amorphous SiO2 with 4.1 OH per nm², reaction O-H* + MoCl5 → O-MoCl4* + HCl at a full inhibitor layer of butyl(dimethylamino)dimethylsilane (bound by SiMe2(nBu)(NMe2) + H* → SiC6H15* + C2H7N; 2.1 per nm²), less one molecule per cell,, 1.45 nm² cell, gas at 10 Pa; transition-state theory on optB88-vdW//r2SCAN+rVV10 (remark: not checked against measurements; one patch of a glass that a learned potential made; the slab has a lower form; with estimated vibrations); Arrhenius activation energy referenced to the adsorbed state at 400 °C: 0.60 eV; log k (base 10, k in s⁻¹) for the surface reaction from the adsorbed state at 400 °C: 7.1; log10 of the reverse rate constant in s⁻¹ at 400 °C: 6.4; Arrhenius desorption energy E_des of the gaseous product, T = 400 °C: 0.30 eV; base-10 logarithm of the product desorption rate constant in s⁻¹ at 400 °C: 12.1; log10 of the reactive sticking probability at 400 °C: -3.8